When diffusion of the O vacancy along the Σ3 (112)[1-10] symmetric tilt grain boundary in rock-salt MgO (charge 0) is calculated with DFT (r2SCAN) (remark: this method missed its lab check), the energy barrier to migration along [1-10] is 2.78 eV and the energy barrier to migration along [11-1] is 2.78 eV.
When an O atom (bonded to 4 In; 3.36 Å from the defect) at an O vacancy (charge 0; the missing O was bonded to 3 In and 1 Ga; nearest metals Ga at 1.6 Å, In at 2.0 Å, In at 2.3 Å, In at 2.7 Å and Ga at 3.4 Å) in non-crystalline In-Ga oxide of metal composition In:Ga = 3:1 is calculated with DFT (r2SCAN) (remark: not checked against measurements; a learned potential made the glass; it may ionize in a larger cell; with the core hole its sign may differ), the initial-state O 1s core-level binding energy shift relative to the O average in the defect-free film is 0.10 eV and the change in the atom's initial-state O 1s binding energy on introducing the defect is -0.06 eV.
We ran r²SCAN+rVV10 on the reaction Si-O + H2S → Si-SH + H-O of one molecule with one Si-O bond in amorphous organosilicate dielectric (SiCOH) averaging 0.33 methyl groups per silicon atom (simulated as Si30C10O55H30) (at one 1.62 Å bond picked as typical, with the attacked Si bonded to 4 O, and the leaving O to 2 Si at an angle of 136° to the bond, before the molecule comes) (remark: the glass is a bond-switching model) and found that its atoms-in-molecules (AIM) charge on the Si undergoing attack is 3.27 e and its AIM charge on the departing oxygen atom is -1.63 e.
When the band of the symmetric N-H stretch of hydrogen-bonded NH2 bonded to Si (2 modes per cell) at the reacting site before the step N-H* + SiMe3(NMe2) → N-SiMe3* + HNMe2 on β-Si3N4(10-10) with 4.5 NH2 and 4.5 NH per nm² (1.3 nm² cell) is calculated with r²SCAN+rVV10 (remark: not checked against measurements), the IR intensity per cell from the dynamic dipole normal to the surface is 4.9 km/mol.
When bulk AlAs (F-43m) in which 3.12% of the arsenic sites are occupied by sulfur (impurity density 6.8×10²⁰ cm⁻³) (periodic array of neutral dopants, at the undoped r2SCAN lattice, no spin-orbit coupling) is calculated with TASK on r²SCAN geometries (remark: not checked against measurements), the doping-induced valence band edge shift (aligned at the host cores) is -0.058 eV, the spectral weight P_Km(k) of the valence band edge state is 97 %, the S contribution to the valence band maximum is 0.7 %, the shift of the conduction band minimum on doping, referenced to the host atomic cores is -0.085 eV, the spectral weight retained by the conduction band edge is 98 % and the CBM weight on S is 3.0 %.
When N_O + H near the interface of amorphous HfO2 on amorphous InGaZn4O7 (6.7 Å into the amorphous InGaZn4O7 from interface 1) is calculated with DFT (r2SCAN) (remark: one site in one model; one charge is only metastable; the glass itself may hold the carrier; the passivant doesn't stay bonded at the defect; includes a wider rearrangement of the stack; an unsure charge correction; its depth differs with its charge; the same calculation in HSE06 missed its lab check), the +5/+4 CTL referenced to the VBM of amorphous InGaZn4O7 is 2.10 eV.
When a defect pair of a B monovacancy and Si replacing B in c-boron nitride (charge 0, spin 1, about Cs symmetry, nucleus: Si with 4 N at 1.62 to 1.72 Å, part of the defect, 4.0 Å from the atom with the most spin) is calculated with hybrid DFT (HSE06) (remark: the isotropic part lacks core polarization), the smallest-magnitude principal value of the ²⁹Si hyperfine tensor is -0.13 MHz, the ²⁹Si principal hyperfine coupling constant (intermediate in magnitude) is -0.70 MHz and the largest-magnitude principal value of the ²⁹Si hyperfine tensor is -1.13 MHz.
When a regular Si atom (as a self-trapping site) near the interface of HfO2/SiO2 on Si0.75Ge0.25(001) strained to Si (0.2 Å into the amorphous HfO2 from interface 2, the first interface of SiO2 with HfO2, at a site bonded to 4 O, Fermi level at the VBM of Si0.75Ge0.25) is calculated with hybrid DFT (HSE06) (remark: one site in one model; not checked against measurements), the formation energy referenced to the neutral as-built site, charge state 0 is 0.00 eV.
We ran optB88-vdW on rev-vdW-DF2 geometries on an ordered monolayer of the carboxylic acid C11H5F17O2 (R-COOH → RCOO* + H*, R = 1H,1H,2H,2H-perfluorodecyl, H* on a surface anion) on bare β-Ga2O3(010) (remark: not checked against measurements; the uncoated surface has a lower, rebuilt form; a small difference, which magnifies errors) and found that its incremental reaction energy per added molecule (1.46 → 2.91 nm⁻², negative if exothermic) is -3.2 eV.
When an ordered monolayer of the carboxylic acid C5H10O2 (R-COOH → RCOO* + H*, R = butyl, H* on a surface anion) on bare tetragonal SrTiO3(001), SrO-ended (4.95 molecules per nm², 3 per cell) is calculated with rev-vdW-DF2 (remark: this kind of calculation missed its lab check; such tilts were far too large), the average chain tilt angle with respect to the surface normal is 25 °.
When polar orthorhombic (Pca21) Hf0.5Zr0.5O2 with Zn on 3.12% of the cation sites and compensating vacancies on 1.56% of the O sites (clamped to the polar phase's (001) plane at 0% biaxial strain, in its own lowest orientation, one quasi-random Zr16Hf15ZnO63 cell) is calculated with DFT (LDA) (remark: not checked against measurements), the energy relative to the polar o-phase (Pca2_1) film is 0.0 meV per formula unit.
When an O atom (bonded to 1 Ga and 2 Zn; 2.94 Å from the defect) at an O vacancy with one H 2.8 Å away (charge -1; as H on metal; the missing O was bonded to 2 Ga and 1 Zn; the metals nearest to the vacant site are Ga at 1.5 Å, Ga at 1.5 Å, Zn at 2.6 Å, Ga at 3.5 Å and Zn at 3.5 Å) in non-crystalline Ga-Zn oxide of metal composition Ga:Zn = 2:1 is calculated with DFT (r2SCAN) (remark: not checked against measurements; a learned potential made the glass; metals trap two of the electrons; without the cell's charged background, about 0.2 eV higher per unit of positive charge; with the core hole its sign may differ), the initial-state O 1s core-level binding energy shift relative to the O average in the defect-free film is -0.43 eV and the change in the atom's initial-state O 1s binding energy on introducing the defect is 0.32 eV.
When the reaction Si-O + CH3OH → Si-OCH3 + H-O of one molecule with one Si-O bond in amorphous SiOCN with 11 at.% H (Si40O40N18C10H14 model) (at one 1.63 Å bond picked for a low transition state, with the attacked Si bonded to 4 O, and the leaving O to 2 Si at an angle of 144° to the bond) is calculated with r²SCAN+rVV10 (remark: not checked against measurements; the glass is a bond-switching model), the ΔE(free molecule + empty glass → pre-reaction complex) is -0.81 eV.
We ran hybrid DFT (HSE06) on a Ge vacancy near the interface of SiO2 on Si0.5Ge0.5(001) strained to Si (4.9 Å into the Si0.5Ge0.5 from interface 2, at a site bonded to 2 Ge + 2 Si, Fermi level at the VBM of Si0.5Ge0.5, against Ge) (remark: one site in one model; not converged with the cell's size; not checked against measurements) and found that its E_f (q = +1) is 3.52 eV and its E_f (q = -1) is 3.45 eV.
We ran r²SCAN+rVV10//rev-vdW-DF2 on NiCp(NO) adsorbed on Ni/Si-terminated NiSi(111) precovered with 5.2 CH3 per nm² (1.16 nm² cell) (remark: the same calculation in rev-vdW-DF2 missed its lab check on clean surfaces; the layer rearranges into a higher form than its reference, and a lower one may exist; an adsorbed state may be short-lived) and found that its adsorption energy ΔE_ads (exothermic negative) is -1.18 eV and its adsorption energy relative to that on the clean surface (positive = destabilized) is 2.09 eV.
We ran rev-vdW-DF2 on the band of the symmetric Hf-O stretch of OH bonded to two Hf (mixed with the Hf-O stretch of O bonded to two Hf; one mode per cell) at the reacting site after the step Hf-O-H* + Hf(NMe2)4 → Hf-O-Hf(NMe2)3* + HNMe2 (earlier: HfCl4 binds at O-H and loses Cl as HCl, then H2O replaces the grafted group's Cl with OH, releasing HCl (three times)) on OH-terminated α-cristobalite SiO2(101) with 4.9 single Si-OH groups per nm² (1.6 nm² cell) (remark: not checked against measurements; the product may have lower forms; less sure, as it couples to atoms that were held) and found that its IR intensity per cell from the dynamic dipole normal to the surface is 19 km/mol.
When the etch step SF6(g) → F (on 1 Hf) + SF5 (on 1 Hf and 1 O) (SF6 breaking its S-F bond) on clean amorphous HfO2 surface (1.19 nm² cell) is calculated with HSE06-D3(BJ)//r²SCAN+rVV10 (remark: not checked against measurements; a lower path may exist; one patch of a glass that a learned potential made), the ΔE‡ relative to the adsorbed state is 1.70 eV, the energy of the TS referenced to the separated reactants is 1.25 eV, the reverse activation energy is 3.19 eV and the overall activation energy, taken as the largest climb from any state to a later one is 1.70 eV.
When a Ga atom (bonded to 5 O; 3.25 Å from the defect) at an O vacancy (charge +2; the missing O was bonded to 3 In; nearest metals In at 2.7 Å, In at 2.7 Å, Ga at 2.8 Å, In at 2.9 Å and In at 3.2 Å) in amorphous In-Ga oxide (In:Ga = 1:1) is calculated with LAK on r²SCAN geometries (remark: such values missed their lab check; a learned potential made the glass), the C_Q(⁷¹Ga) is -17.7 MHz.
We ran ωB97X-D3(BJ) on the gas-phase ligand-exchange reaction RuHCl3 + BH3 → RuH2Cl2 + BH2Cl (remark: a ground state's spin is unsure) and found that its TS entropy for step 2 of 2 at 298 K and 1 bar relative to the separated reactants, triplet path is -139.2 J/(mol K) and its ΔZPE‡ (triplet path, step 2 of 2, relative to separated reactants) is 10.5 kJ/mol.
We ran PBEsol ΔSCF on r²SCAN geometries on Ag on Zn's site next to Al on Zn's site in zinc-blende ZnS (space group F-43m) (charge 0, atom: Ag with 4 S at 2.48 to 2.51 Å, part of the defect) (remark: such values missed their lab check, which had only other elements) and found that its Ag 3d core-level binding energy shift relative to substitutional Ag on the Zn site in charge state -1 is 0.45 eV.
When an O atom (bonded to 3 In at 2.06 to 2.08 Å) in non-crystalline In-Zn oxide of metal composition In:Zn = 5:1 (defect-free, quenched sample 6) is calculated with DFT (r2SCAN) (remark: such values missed their lab check; a learned potential made the glass), the nuclear quadrupole coupling constant C_Q of ¹⁷O is 2.35 MHz and the EFG asymmetry parameter η is 0.76.
We ran transition-state theory with Eckart tunneling on CCSD(T)//ωB97X-D3(BJ) on the gas-phase ligand-exchange reaction IrCl(CO)3 + SiH2Cl2 → IrH(CO)3 + SiHCl3 (remark: not checked against measurements; its basis overbinds saddles with such heavy atoms, so the barrier is probably too low) and found that its log10 of the high-pressure-limit rate constant (cm³ molecule⁻¹ s⁻¹) at 100 °C is -20.8, its log10 of the high-pressure-limit rate constant (cm³ molecule⁻¹ s⁻¹) at 200 °C is -19.7, its log10 of the high-pressure-limit rate constant (cm³ molecule⁻¹ s⁻¹) at 300 °C is -18.9 and its log10 of the high-pressure-limit rate constant (cm³ molecule⁻¹ s⁻¹) at 400 °C is -18.4.
We ran HSE06 (partly with r²SCAN force constants) + T-matrix and Boltzmann transport on Au replacing Ga in ZnInGaO4 (IGZO) (space group R3m) (ordered model, neutral, 1e20 defects/cm³, 300 K, relaxation-time approximation) (remark: the same calculation in r2SCAN missed its lab check; the real, disordered material conducts heat much less well) and found that its phonon mean free path (MFP) at which cumulative κ reaches 50% of the total is 190 nm.
When S at an interstitial site in Ti (titanium) (space group P63/mmc) (most stable site, S next to 6 Ti, S taken from H2S with release of H2) is calculated with r²SCAN+rVV10 on rescaled r²SCAN geometries (remark: not checked against measurements), the E_sol (no ZPE) is -2.02 eV and the heat of solution with the ZPE correction calculated in r2SCAN is -2.08 eV.
We ran DFT (r2SCAN) on an O atom (bonded to 1 In and 2 Ga; 2.72 Å from the defect) at interstitial H (charge -1; as H on metal; nearest metals Ga at 1.6 Å, Ga at 2.2 Å, Ga at 2.6 Å, In at 2.8 Å and Ga at 3.1 Å) in non-crystalline In-Ga oxide of metal composition In:Ga = 1:2 (remark: such values missed their lab check; a learned potential made the glass; usually not the lowest form at this charge) and found that its nuclear quadrupole coupling constant C_Q of ¹⁷O is -4.68 MHz and its EFG asymmetry parameter η is 0.68.
When Mn replacing N in TaN (tantalum mononitride) (space group P-62m) (rich limits set by the pure elements or spontaneous vacancies, ignoring other compounds) is calculated with DFT (r2SCAN) (remark: not checked against measurements; may not be converged with the cell's size), the heat of solution of bulk manganese at the Ta-rich limit is 4.71 eV and the heat of solution of bulk manganese at the N-rich limit is 7.41 eV.
When a free-standing (110) slab, 2.39 nm thick, of AlSc (space group Pm-3m) (10 atomic layers) is calculated with PBEsol on rescaled r²SCAN geometries, the Fermi-level DOS per atom is 0.459 states/(eV atom).
When the homogeneous gas reaction VOCl3 + SiF2 → VO(SiClF2)Cl2 (bond insertion) is calculated with PW6B95-D3(BJ)//ωB97X-D3(BJ) (remark: the same calculation in ωB97M-V missed its lab check on activation energies), the enthalpy of the singlet transition state relative to the separated reactants at 298 K is 3.6 kJ/mol.
When the sublimation Sn3(Me)6S3(s) → Sn3(Me)6S3(g) (molecular crystal, space group P21/c, 8 formula units per primitive cell) is calculated with r²SCAN-D4//rev-vdW-DF2 (remark: the same calculation in rev-vdW-DF2 missed its lab check on differences between like compounds), the ΔH_sub(298 K) is 102.8 kJ/mol.
We ran DFT (r2SCAN) on the (101) facet of NbAl3 (niobium trialuminide) (space group I4/mmm) (D022 structure, 17.5 Å slab, relaxed in the 1×1 cell, cut between atomic planes 0.87 Å apart, with Al outermost on both sides, on one of the slab's two faces, for the outermost Al atom) (remark: r2SCAN probably overstates the clean faces' magnetism) and found that its nearest-neighbor Al–Al bond length, minimum of 2 distinct values is 2.635 Å and its shortest Al-Al distance, higher of its 2 distinct values is 2.664 Å.
When polar orthorhombic (Pca21) HfO2 with Al on 3.12% of the cation sites and H on 1.56% of the anion sites (stress-free, one quasi-random Hf31AlO63H cell, uniform polarization reversal with the polar and spacer layers swapping roles) is calculated with DFT (PBEsol) (remark: the same calculation in r2SCAN+rVV10 missed its lab check; another path to the same state is lower; real films switch at far lower fields), the E_c (intrinsic, max. path slope, forward) is 16.4 MV/cm and the ideal coercive field from the steepest point of the switching energy profile, backward is 14.1 MV/cm.
When 2H-MoSe2 (P63/mmc) with I on 6.25% of the Se sites (2.0×10²¹ cm⁻³) (bulk layered crystal, periodic array of neutral dopants, at the undoped r2SCAN+rVV10 lattice, no spin-orbit coupling) is calculated with HSE06 on r²SCAN+rVV10 geometries (remark: not checked against measurements; unreliable, as the coarse k-mesh may polarize the carriers falsely; its carriers are neither clearly free nor bound), the valence-band-edge spin splitting ΔE_v (minority − majority) is 0.116 eV.